Within N12, Hf5SSe4Te5 (P3m1) (remark: doubtful: it includes the strain energy of another functional's geometry) is found to have an E_form of -1.02 eV/atom.
Within RPA@r2SCAN, Mo2Au (I4/mmm) is found to have an E_form of 0.27 eV/atom.
PdV2S6 (C2/m) was studied in LDA (remark: doubtful: it includes the strain energy of another functional's geometry), where its E_form equals -0.88 eV/atom.
When TiBaO3 (P4mm) is measured, the formation enthalpy is -1659.8 kJ/mol (298 K). Within MACE-MPA-0 (machine-learned potential), tetragonal perovskite TiBaO3 is found to have an E_form of -3.23 eV/atom.
Within SCAN, PtZrGe2 (P4/nmm) is found to have an E_form of -0.77 eV/atom.
Within r2SCAN, Fe6MgAs4 (P-6m2) (remark: doubtful: it includes the strain energy of another functional's geometry) is found to have an E_form of 0.05 eV/atom.
MoTaHf4Zr2Ge4 (I4mm) was studied in r2SCAN, where its E_form equals -0.36 eV/atom.
SnZnCu2S2Se2 (Fmm2) was studied in BEEF-vdW, where its E_form equals -0.45 eV/atom.